Calculated properties

An O atom (bonded to 4 In; 3.81 Å from the defect) at an O vacancy holding one H (charge +1; as H on metal; the missing O was bonded to 3 In and 1 Zn; nearest metals Zn at 2.0 Å, In at 2.2 Å, In at 2.2 Å, In at 2.7 Å and Zn at 3.3 Å) in amorphous In-Zn-O with In:Zn = 1:1 was studied in LAK on r²SCAN geometries (remark: such values missed their lab check; a learned potential made the glass), where its NQCC C_Q for ¹⁷O equals -1.48 MHz.
An O atom (bonded to 1 Ga and 2 Zn at 1.85 to 1.93 Å) in amorphous mixed oxide of indium, gallium and zinc in the atomic proportions 1:1:2 (non-defective cell, melt-quench realization 1) was studied in r2SCAN (remark: such values missed their lab check; a learned potential made the glass), where its NQCC C_Q for ¹⁷O equals 4.28 MHz and its η_Q equals 0.32.
An O atom (bonded to 1 Ga and 2 Zn; 3.35 Å from the defect) at interstitial H (charge -1; as a hydroxyl; nearest metals Zn at 2.3 Å, Zn at 2.4 Å, Ga at 2.5 Å, Zn at 2.5 Å and Zn at 2.6 Å) in amorphous Ga-Zn-O with Ga:Zn = 1:5 was studied in HSE06 on r²SCAN geometries (remark: such values missed their lab check; a learned potential made the glass; it may ionize in a larger cell; metals trap two of the electrons, and in HSE06 such forms are almost never as stable as charge +1; includes a lasting rearrangement of the glass; the sign means little, as η is near 1), where its NQCC C_Q for ¹⁷O equals 3.65 MHz.
An O atom (bonded to 2 In and 2 Ga at 1.87 to 2.57 Å) in amorphous In-Ga-O with In:Ga = 1:5 (non-defective cell, melt-quench realization 2) was studied in r2SCAN (remark: such values missed their lab check; a learned potential made the glass), where its NQCC C_Q for ¹⁷O equals 3.39 MHz and its η_Q equals 0.86.